Simulation summary

Al4Cs6O9 (R-3m, no. 166) by HSE06 hybrid DFT -> theoretical VBM–CBM gap 4.21 eV